First-principles data

formula; space group; system; theory; remark; result
TaRu5Si4; P4/mmm; -; PBEsol; doubtful; density of states within about 0.2 eV of the Fermi energy 0.332 states/eV per atom
cubic Pd2AgSn; #225; (110) surface plane, 6.8 Å film; r2SCAN+SOC; -; density of states within about 0.2 eV of the Fermi energy 0.463 states/eV per atom
tetragonal Pd2Te; #139; (001) surface plane, 16.5 Å film; r2SCAN+rVV10; -; density of states within about 0.2 eV of the Fermi energy 0.529 states/eV per atom
Hf2CN; P4/nmm; (110) surface, 11.4 Å film; mBEEF; -; density of states within about 0.2 eV of the Fermi energy 0.184 states/eV per atom
Pt2In3; -; thin film exposing the (0001) face, about 11 Å thick, with Ga for the outermost In; PBEsol; -; density of states within about 0.2 eV of the Fermi energy 0.337 states/eV per atom
PdGaAl; I4mm; (100) surface, 5.0 Å film; PBEsol; -; density of states within about 0.2 eV of the Fermi energy 0.380 states/eV per atom
NiSnBi; -; thin film exposing the (11-20) face, about 8 Å thick (on the ordered crystal's own axes), with In for the outermost Sn; HSE06; -; density of states within about 0.2 eV of the Fermi energy 0.534 states/eV per atom
monoclinic Au3InSbBi; #11; (001) surface plane, 8.8 Å film; PBEsol; -; density of states within about 0.2 eV of the Fermi energy 0.397 states/eV per atom
BaAu2Ga2; I4/mmm; (100) surface, 9.1 Å film; HSE06; -; density of states within about 0.2 eV of the Fermi energy 0.576 states/eV per atom
cubic NaCrF6; #225; (001) surface plane, 12.2 Å film; r²SCAN; doubtful: the run may have ended in a false, metastable or unconverged electronic or spin state; density of states within about 0.2 eV of the Fermi energy 0.354 states/eV per atom
monoclinic K2IrO4; #12; (001) surface plane, 5.8 Å film; BEEF-vdW; -; "density of states within about 0.2 eV of the Fermi energy 0.571 states/eV per atom; spin polarization around the Fermi energy 97.10 %; highest spin magnetic moment among all atomic sites 0.476 μ_B"
tetragonal SrIrNiSb2; #129; -; r²SCAN; -; density of states within about 0.2 eV of the Fermi energy 0.476 states/eV per atom
tetragonal Co2NiAg; #139; -; PBEsol; -; "density of states within about 0.2 eV of the Fermi energy 1.300 states/eV per atom; mean Fermi velocity ⟨vF⟩ 2.577 10⁵ m/s; spin polarization around the Fermi energy -76.61 %; G_VRH 69.72 GPa; Hill Young's modulus EH 186.6 GPa; elastic constant C11 246.3 GPa"
double perovskite La2NiRuO6; -; (010) surface plane, 8.5 Å film; PBEsol; -; "density of states within about 0.2 eV of the Fermi energy 0.463 states/eV per atom; spin polarization around the Fermi energy -35.07 %; highest spin magnetic moment among all atomic sites 1.309 μ_B"
trigonal CaScCu2Ge2; #164; (11-20) surface plane, 6.3 Å film; HSE03; -; density of states within about 0.2 eV of the Fermi energy 0.555 states/eV per atom
rhombohedral BaIrGa2; #166; (11-20) surface plane, 12.8 Å film; r2SCAN+SOC; -; density of states within about 0.2 eV of the Fermi energy 0.566 states/eV per atom